Calculated properties

BaGaAl (space group P4/nmm), (100) surface, 6.7 Å film | rSCAN | workfunction: 3.02 eV
tribarium silicate (Ba3SiO5) (space group No. 140), W at the Si position, 1/4 substitution | DFT-HSE06 | calculated largest spacing between adjacent energy levels near the Fermi level: 2.441 eV | calculated E_LUMO − E_HOMO: 2.441 eV
Al3NbPd2 (space group No. 123) | MS-B86bl | electronic DOS in a window of about ±0.4 eV centered on the Fermi energy: 0.361 states/eV per atom
Cs2F5MoO (space group No. 107) | DFT-PBEsol | bulk modulus: 15 GPa
Zn3Al (space group P4/mmm), neutral Zn vacancy (next to 4 Al and 8 Zn), 32-atom cell, Al-rich | DFT-r2SCAN (remark: doubtful) | formation energy E_f: 0.34 eV
germanium phosphide (GeP) (space group No. 166), two-dimensional structure, 1L nanosheet | HISS | EA: 4.18 eV
Au2BaS4Sn (space group No. 23) | DFT-HSE06 | calculated bandgap: 1.86 eV
Na2TlPO4 (space group I-42m), (100) surface, 11.2 Å film | HISS+SOC | E_vac − E_VBM: 6.86 eV
Hf2Nb2Zn (space group No. 139), (110)-oriented surface, film thickness 7.0 Å | DFT-PBEsol | electronic DOS in a window of about ±0.2 eV centered on the Fermi energy: 1.093 states/eV per atom
Pd2Ge (space group I4/mmm), neutral Ge vacancy, 24-atom cell | HSEsol | electronic DOS in a window of about ±0.4 eV centered on the Fermi energy: 0.260 states/eV per atom
Pd2SbZr (space group No. 194), Ga at the Sb position, 1/8 substitution | vdW-DF3-opt2 | electronic DOS in a window of about ±0.4 eV centered on the Fermi energy: 0.554 states/eV per atom
Ga2Ni5Sb (space group No. 139), (100)-oriented surface, film thickness 3.7 Å | DFT-PBEsol | workfunction: 4.54 eV
BaMgS2 (space group No. 59), (001)-oriented surface, film thickness 9.4 Å | DFT-PBEsol | EA: 2.35 eV
YSc2Cu, (110) film, about 8 Å thick (on the ordered crystal's own axes), with Li for the outermost Sc | DFT-r2SCAN | electronic DOS in a window of about ±0.2 eV centered on the Fermi energy: 1.046 states/eV per atom
bismuth orthosilicate (Bi4Si3O12) (space group No. 220), Cd at the Bi position, 1/8 substitution | optPBE-vdW (remark: doubtful: the moment doesn't fit the electron count, so bands are partly filled on this k-mesh) | net spin magnetic moment per cell: 0.888 μ_B | largest on-site spin moment: 0.053 μ_B
AuBaScSe3 (space group No. 11), (010)-oriented surface, film thickness 6.1 Å | HISS | calculated lowest direct band-gap energy E_dir: 2.168 eV
C2SiTi3 MAX phase, Mo at the Si position, 1/8 substitution | DFT-r2SCAN | substitution energy: 2.40 eV
K3Na3As2PH3 (space group R3) | DFT-HSE06 | average volume per atom: 24.4 Å^3/atom
F3N2OSr6 (space group No. 12), neutral Cu at an interstitial site, relative to the pure elements, supercell of 36 atoms | DFT-HSE06 (remark: doubtful: it includes the strain energy of another functional's geometry) | formation energy E_f: 1.92 eV
As2CdNa4 (space group No. 166), neutral Na-site vacancy (10-fold site), relative to the pure elements, supercell of 28 atoms | optPBE-vdW (remark: doubtful: it includes the strain energy of another functional's geometry) | formation energy E_f: 1.70 eV
Au3Ca2Sr (space group No. 123), (110)-oriented surface, film thickness 7.7 Å | DFT-r2SCAN | mean nearest-neighbour (NN) spacing: 3.058 angstrom | film thickness (nucleus to nucleus): 5.501 angstrom | separation of the closest pair of atoms: 2.970 angstrom
GaO2Pd (space group No. 166) | N12 | electronic DOS in a window of about ±0.2 eV centered on the Fermi energy: 0.130 states/eV per atom
cubic As3Yb4, Lu at the Yb position, 1/16 substitution | DFT-PBEsol | substitution energy: -0.95 eV
GeO4Si (space group No. 65), Sb at the Si position, 1/4 substitution | PBEsol+D3(BJ) (remark: doubtful: it includes the strain energy of another functional's geometry) | substitution energy: 6.58 eV